A neutral Se vacancy (site 1 of 3) in SrY4Se5 [R-3m] (30-atom cell) was studied in PBEsol, where its density of states within about 0.4 eV of the Fermi level equals 0.427 states/eV per atom. HfTiPd4O12 [C2/m] was studied in HSE06, where its energy of mixing from TiPd2O6 and HfPd2O6 in the P-31m structure equals 9.321 meV/atom. The (100) surface of Sr2Ga3 [Fdd2] (10.4 Å film) was studied in PBEsol, where its work function equals 2.5 eV. Mg3Se2Te [Cc] was studied in MGGAC, where its calculated band gap equals 3.9 eV. Within r²SCAN, vanadium(III) oxyfluoride [Pnma] is found to have a largest spin moment on one atom of 1.701 μB. Within PBEsol, Au2Ag12In5 [C2/m] is found to have a bulk modulus of 98 GPa. Within r²SCAN, N-site As in Al2NP [Pmc2_1] (1 out of 16) is found to have a lattice constant a of 3.498 Å, a lattice constant b of 6.092 Å, a lattice constant c of 5.673 Å, a mean distance from the doped site to its 4 nearest neighbours of 2.360 Å and a change in volume per atom of 2.466 %. Within HISS, the (010) ordered Cd0.5Zn0.5S surface [Cm] (slab thickness = 7.9 Å) is found to have a calculated band gap of 3.5 eV. Within HSE06, Ti-site Nb in TiCoAs [Pnma] (1 out of 8) (remark: doubtful: it includes the strain energy of another functional's geometry) is found to have a substitution energy of 0.8 eV. pyrite-type GeN2 [Pa-3] was studied in rev-vdW-DF2, where its calculated band gap equals 2.1 eV. A (110)-cut slab of ordered W0.4Mo0.6 (~9 Å thick, outermost Mo replaced by Nb) was studied in PBEsol, where its work function equals 4.7 eV. Within PET-OMat-S (machine-learned potential), In5Sb2PS3 [Pmm2] is found to have a transverse speed of sound in a polycrystal of 1.730 km/s and an elastic Debye temperature of 179.9 K. Within SevenNet-l3i5 (machine-learned potential), a neutral Hf vacancy in HfZrSnN [P-6m2] (32-atom simulation cell, with respect to the elemental phases) is found to have a formation energy of 2.5 eV. A (001)-cut slab of Fe3Co4 (approx. thickness: 10 Å, orientation: {100} (parent cubic basis), substitution: Mn for outermost Co) was studied in PBEsol, where its mean distance to the nearest neighbour equals 2.449 Å, its height between the outermost atoms equals 8.740 Å and its distance from a replaced site to the nearest atom of the rest of the film equals 2.520 Å. Within LDA, a neutral Ga vacancy (site 2 of 3) in ordered Ga0.75Al0.25N [R3m] (calculated in a cell of 32 atoms) (remark: doubtful: the moment doesn't fit the electron count, so bands are partly filled on this k-mesh) is found to have a calculated widest gap near the Fermi level of 1.592 eV and a calculated gap between filled and empty levels of 0.000 eV. Measurements on Ga0.75Al0.25N (alloy) find an optical gap of 4.2 eV (film, nanostructure, 10 K, approximate absorption edge, waveguide layer in GaN quantum dot heterostructure, photoluminescence excitation). Within HSE12s, S-site Sb (site 7 of 7) in ordered TaWS3.5Se0.5 [Cm] (1 out of 21) is found to have a density of states within about 0.4 eV of the Fermi level of 0.241 states/eV per atom. Within HSE06, P substituting for Se (site 2 of 9) in a sheet of HfSn4SSe9 (1 in 18) (remark: doubtful: it includes the strain energy of another functional's geometry) is found to have a substitution energy of 2.6 eV. Within PET-OMat-S+D3(BJ) (machine-learned potential), S-site Cl in Zn3SSe2 [Cc] (1 out of 6) is found to have a substitution energy of 0.5 eV. Within PBEsol, the (10-10) GaAl2N3 surface [P31m] (slab thickness = 4.7 Å) is found to have an ionization potential of 5.5 eV. Mn substituting for Rh in Fe7Rh [Im-3m] (1 in 4) was studied in PBEsol, where its density of states within about 0.4 eV of the Fermi level equals 0.943 states/eV per atom, its spin polarisation near the Fermi level equals 25.01 %, its net spin moment of the cell equals 68.8 μB and its largest spin moment on one atom equals 2.478 μB. A neutral Pd antisite on the Mg site in Mg3Y3PdGa2 [P31m] (27-atom simulation cell, with respect to the elemental phases) was studied in HSE06 (remark: doubtful: it includes the strain energy of another functional's geometry), where its formation energy equals -0.4 eV. Within LDA (VWN), a (110)-cut slab of ZrCu2In (around 9 Å in thickness) is found to have a density of states within about 0.2 eV of the Fermi level of 0.505 states/eV per atom. The (101) surface of Lu2Cu2In [P4/mbm] (9.8 Å film) was studied in HSE06 (remark: doubtful: it includes the strain energy of another functional's geometry), where its surface energy equals 1.3 J/m². ordered Mg0.5Zn0.5Rh2Ga [P4/mmm] was studied in r2SCAN+SOC, where its density of states within about 0.4 eV of the Fermi level equals 0.289 states/eV per atom. A neutral In vacancy (site 2 of 3) in ordered In0.375Al0.625P0.125As0.875 [Pm] (calculated in a cell of 32 atoms) was studied in HSE06 (remark: doubtful), where its net spin moment of the cell equals 0.500 μB and its largest spin moment on one atom equals 0.311 μB. Within LDA, ordered Sc2Se2Te0.5S0.5 [C2/m] is found to have a calculated band gap of 1.0 eV. Within HSE06, Ta2Ti3NbMo10 [Amm2] is found to have a density of states within about 0.4 eV of the Fermi level of 0.713 states/eV per atom and an energy of mixing from TaNb2Mo5 and TaTi2Mo5 in the I4/mmm structure of -5.396 meV/atom. Within PBEsol, the (010) titanium orthosilicate surface [Cmmm] (slab thickness = 6.3 Å) is found to have a calculated smallest direct gap of 1.414 eV. A (110)-cut slab of Cs2Rh2NiS4 (~8 Å thick, indexed on the ordered crystal's axes, outermost S replaced by Te) was studied in HSE06 (remark: doubtful), where its calculated band gap equals 0.4 eV. Within PET-OMat-S (machine-learned potential), Lu2Pt [Pnma] is found to have a formation energy of -1.0 eV per atom. Al-site Zn (site 1 of 4) in Al7PSb6 [I-4m2] (1 out of 14) was studied in PBEsol, where its calculated widest gap near the Fermi level equals 0.575 eV and its calculated gap between filled and empty levels equals 0.000 eV. Within PBEsol+DMFT, the (11-20) surface of SrPtPdO6 [P312] (5.2 Å film) is found to have a largest lasting moment of a d shell in the paramagnet of 0.033 μB and a largest instantaneous moment of a d shell of 1.128 μB.